{"formula": "WZ AlAs", "xc": "DFT (PBE)", "lattice constant a [Å]": 4.042, "lattice constant c [Å]": 6.642, "density [g/cm³]": 3.602, "mean distance to the nearest neighbour [Å]": 2.478, "mean distance from As to its 4 nearest neighbours [Å]": 2.480, "experimental value": "AlAs (zincblende, F-43m): density 3.76 g/cm³"}
{"formula": "TiAuAg2", "sg": "P4/mmm", "case": "(110) surface, 9.5 Å film", "xc": "DFT (PBEsol)", "work function [eV]": 4.54}